crystal & symmetry & case & method & result \\
\hline
Au$_{3}$NbTe$_{4}$ & P$\bar{4}$3m & Pb$_\text{Au}$ center, substitution level 1/12 & DFT-HSE06 & computed widest gap near the Fermi level 1.050 eV; computed gap between filled and empty levels 0.000 eV \\
Cu4Ge2Te3Se3 & P1 & - & DFT-PBEsol & energy of mixing from Cu2GeSe3 and Cu2GeTe3 in the Cmc21 structure 5.001 meV/atom \\
YFeB & P4/nmm & - & DFT-PBEsol & magnetic moment 0.3 μB/atom \\
YAgAl & P-62m & - & vdW-DF3-opt2 & density of states within about 0.2 eV of the Fermi level 0.633 states/eV per atom \\